Computed values

| crystal | case | method | remark | d(Rh–H) [angstrom] | minimum bond distance r_min(Rh–Rh) [angstrom] | largest bond length d(Rh–Rh) [angstrom] |
|---|---|---|---|---|---|---|
| bare Rh(111) | surface Rh atom (bonded to H and 9 Rh; level with the adsorbate-free surface's top heavy atom; one of 6 alike) beside reacted GeH4 (split into GeH (on Rh) and 3 × H (on Rh)), coverage 1.01 per nm² | r2SCAN+rVV10 | other products may be lower | 1.88 | 2.61 | 2.72 |